Within r2SCAN+rVV10, polar o-ZrO<sub>2</sub> with 3.12% of the cations replaced by Mg and 1.56% of the O sites left vacant as compensation (polar-phase (001) in-plane lattice, ε<sub>∥</sub> = -1%, this phase in its lowest-energy epitaxial orientation, single quasirandom Zr<sub>31</sub>MgO<sub>63</sub> supercell) is found to have an effective coordination number of Mg of 5.6, a mean bond length of Mg of 2.105 Å, an effective coordination number of Zr of 6.7, a mean bond length of Zr of 2.135 Å, an effective coordination number of O of 3.4 and a mean bond length of O of 2.134 Å.
Substitutional Ir on the Al site in alpha-Al<sub>2</sub>O<sub>3</sub> (net magnetization 1 μB (q = +1), 0 μB (q = 0)) was studied in DD-r2SCAN, where its transition level above valence band (+1/0) equals 3.30 eV and its transition level below conduction band (+1/0) equals 6.85 eV.
Within DFT-r2SCAN, fluorine incorporated in place of oxygen in an amorphous oxide of In, Ga and Zn in the atomic ratio 2:1:3 (averaged over sites, Fermi level at E<sub>C</sub>, chemical potentials from ½F<sub>2</sub> and ½O<sub>2</sub>) (remark: a learned potential made the glass; not checked against measurements; some of its traps are shallow in r2SCAN, and may ionise in a larger cell) is found to have a formation energy (charge -1) of 0.87 eV.
Within HSE06-D3(BJ)//r2SCAN+rVV10, (tert-butyl)phosphine adsorbed on Si(100) (2×1) reconstructed surface with every dimer atom capped by one Cl (in-plane cell area 1.18 nm²) (remark: not checked against measurements) is found to have a molecular adsorption energy (negative if bound) of -0.32 eV.
Within LAK on r2SCAN geometries, a Zn atom (with a share of the trapped electrons; neighbours O at 1.88 Å; H at 1.64 Å; nearest metal In at 2.58 Å; 1.64 Å from the defect) at an O vacancy holding one H (charge -1; as H on metal; the missing O was bonded to 1 Ga and 2 Zn; nearest metals Zn at 1.8 Å, Zn at 2.5 Å, Ga at 2.7 Å, Zn at 3.4 Å and Ga at 3.8 Å) in low-density a-InGaZnO<sub>4</sub> (ρ = 5.53 g/cm³) (remark: such values missed their lab check; a learned potential made the glass; metals trap two of the electrons, and in HSE06 such forms are almost never as stable as charge +1) is found to have a quadrupole coupling C_Q of ⁶⁷Zn of 50.6 MHz and a field-gradient asymmetry η of 0.13.
Within RPBE//r2SCAN+rVV10, the reaction CH3* + H* → CH4(g) (recombinative desorption) at two neighbouring top atoms (In-CH3 and Ga-H) on otherwise H-covered GaN(0001) (H on three top atoms in four, 1.05 nm² cell) (remark: not checked against measurements) is found to have a reaction energy (to the separated products) of 0.49 eV, a reaction energy (to the adsorbed products, before desorption) of 0.73 eV and a desorption energy of the gaseous product of -0.24 eV.
Within PBEsol + Boltzmann transport with a constant mean free path, D03 Ni<sub>3</sub>Sb (r²SCAN geometry) (remark: not checked against measurements; the lattice has imaginary phonons at 295 K in one or more functionals) is found to have a transverse orbital magnetoresistance Δρ/ρ (averaged over three axes, with field times mean free path at 100 T nm) of 0.49 %, a transverse orbital magnetoresistance Δρ/ρ (averaged over three axes, with field times mean free path at 1000 T nm) of 13 %, a longitudinal orbital magnetoresistance Δρ/ρ (averaged over three axes, with field times mean free path at 100 T nm) of 0.39 % and a longitudinal orbital magnetoresistance Δρ/ρ (averaged over three axes, with field times mean free path at 1000 T nm) of 9.0 %.
Within ωB97M-V//r2SCAN+rVV10, the reaction GeH2* → Ge* + H2(g) (elimination from an adsorbed fragment; the group's H leaves with one of its own H atoms) bridging neighbouring atoms of two dimers in one row (Ge and Ge) on H-terminated Si(001)-(2×1) with one monolayer of Ge on top, bare only at the reaction site (in-plane supercell area 2.36 nm²) (remark: not checked against measurements) is found to have a reaction energy (to the separated products) of 0.73 eV, a reaction energy (to the adsorbed products, before desorption) of 0.70 eV and a desorption energy of the gaseous product of 0.03 eV.
Within DFT-r2SCAN, interstitial H in amorphous In-Ga-Zn-O with an In:Ga:Zn atomic ratio of 2:1:2 (H attached to Ga (1.55 Å) and a second Ga (1.92 Å), 2.23 Å from the closest O, charge state q = -1) (remark: a learned potential made the glass; this method's wavenumbers just missed their lab check) is found to have a highest harmonic wavenumber of H of 1993 cm-1 and a Bader charge of H of -0.41 e.
Within r2SCAN+rVV10, a freestanding (001)-oriented Hf<sub>0.5</sub>Zr<sub>0.5</sub>O<sub>2</sub> thin film 4 cation layers thick, cut from the ferroelectric orthorhombic Pca2_1 phase (c as the polar axis, Hf layers alternating with Zr layers, 26 Å² surface cell with 1 H⁺ bound to the negative side and 1 OH⁻ to the positive side) (remark: not checked against measurements) is found to have a surface energy (mean of both faces, relative to the crystal and free H2O at 0 K) of 1.46 J/m², an energy relative to the bulk monoclinic (P21/c) phase and free H2O at 0 K of 640.1 meV per cation and an energy of the crystal that it was cut from relative to the bulk monoclinic (P21/c) phase of 39.3 meV per cation.
The etch step *ReCl4 + *Cl → ReCl5(g) (the Re is an adatom, and takes Cl from the terrace) on Re(0001) with a terrace Cl density of 3.8 per nm² (1.05 nm² slab cell) was studied in rev-vdW-DF2//r2SCAN+rVV10 (remark: not checked against measurements; a higher saddle may lie on the way; the open-shell product is less sure), where its overall barrier (largest rise from any state to a later one, desorption included) equals 5.52 eV.
A Si atom (bonded to 1 H at 1.46 Å and 3 O at 1.61 to 1.65 Å; bonded to the added H; 1.8 Å into the amorphous SiO2 from the interface) at interstitial H (charge -1; 3.0 Å into the amorphous SiO2 from the interface) in a stack of amorphous HfO2 on amorphous SiO2 was studied in DFT-HSE06 (remark: one small model of the interface; includes a wider rearrangement of the stack), where its intrinsic-atomic-orbital (IAO) charge of Si (ground state) equals 1.55 e.
Within DFT-HSE06, Ge_Sn in free-standing puckered monolayer SnSe (remark: an unsure charge correction; such values missed their lab check) is found to have a transition level above valence band (+2/0) of -0.22 eV, a transition level below conduction band (+2/0) of 1.82 eV and a transition level relative to the vacuum level (+2/0) of -4.99 eV.
SiH<sub>4</sub>* → SiH<sub>3</sub>* + H* on Mo(110) precovered with 6.2 Br/nm² (slab cell with a surface area of 1.12 nm²) was studied in r2SCAN+rVV10//rev-vdW-DF2 (remark: the same calculation in rev-vdW-DF2 missed its lab check on clean surfaces' barriers; an adsorbed state may be short-lived), where its reverse activation barrier from the separately adsorbed products equals 0.91 eV.
Within DFT-r2SCAN, an O atom (bonded to 2 In and 2 Ga; 2.85 Å from the defect) at an O vacancy (charge +2; the missing O was bonded to 2 In and 1 Ga; nearest metals In at 2.2 Å, In at 2.4 Å, Ga at 2.8 Å, Ga at 3.1 Å and Ga at 3.4 Å) in amorphous InGaO_x (In/Ga = 1/1) (remark: not checked against measurements; a learned potential made the glass; includes a lasting rearrangement of the glass; without the cell's charged background, about 0.2 eV higher per unit of positive charge; with the core hole its sign may differ) is found to have an initial-state O 1s binding-energy shift (relative to its element's mean in the defect-free film) of 0.11 eV and an initial-state O 1s binding-energy shift (relative to the same atom without the defect) of -0.43 eV.
C<sub>2</sub>H<sub>6</sub> adsorbed on the Hf/N-terminated HfN(100) surface was studied in rev-vdW-DF2 (remark: the program warned about an electronic state), where its longest C-H bond length within the adsorbate equals 1.11 Å and its C-C bond length within the adsorbate equals 1.53 Å.